{"compound": "Ni-In compound Ni2In3", "space_group": "P-3m1", "system": "point defect Lu_In (11-fold site), 1 in 18", "method": "DFT (r2SCAN)", "near-Fermi-level density of states (DOS, window half-width ≈ 0.4 eV) [states/eV per atom]": 0.344}
{"compound": "tantalum iridium silicide (TaIrSi)", "space_group": "Pnma", "method": "vdW-DF-C09", "near-Fermi-level density of states (DOS, window half-width ≈ 0.4 eV) [states/eV per atom]": 0.313}
{"compound": "Mg-La-Al compound MgLa2Al", "space_group": "P4/mmm", "system": "neutral point defect La_Al, 32-atom cell", "method": "DFT (LDA)", "near-Fermi-level density of states (DOS, window half-width ≈ 0.4 eV) [states/eV per atom]": 0.884}
{"compound": "lanthanum indium nitride (La9In3N2)", "space_group": "P-3m1", "system": "point defect Sn_In (site 2 of 2), 1 in 6", "method": "hybrid DFT (HSE06)", "near-Fermi-level density of states (DOS, window half-width ≈ 0.4 eV) [states/eV per atom]": 0.613}
{"compound": "tungsten gallium aluminum germanide (W3GaAl3Ge2)", "space_group": "C2", "system": "neutral point defect Vac_Al (next to 3 Ga, 2 Ge and 5 W), 27-atom cell", "method": "hybrid DFT (HSE06)", "near-Fermi-level density of states (DOS, window half-width ≈ 0.4 eV) [states/eV per atom]": 0.195}
{"compound": "ordered Sr0.75Ca0.25Al2", "space_group": "P3m1", "system": "neutral point defect Vac_Al (site 1 of 4), 36-atom cell", "method": "hybrid DFT (HSE06)", "near-Fermi-level density of states (DOS, window half-width ≈ 0.4 eV) [states/eV per atom]": 0.406}
{"compound": "vanadium tungsten nitride (VW5N6)", "space_group": "P-6m2", "system": "neutral point defect Va_W (site 3 of 3), 48-atom cell", "method": "hybrid DFT (HSE06)", "near-Fermi-level density of states (DOS, window half-width ≈ 0.4 eV) [states/eV per atom]": 0.309}
{"compound": "phi-AgIn2", "space_group": "I4/mcm", "method": "r²SCAN+rVV10", "near-Fermi-level density of states (DOS, window half-width ≈ 0.4 eV) [states/eV per atom]": 0.366}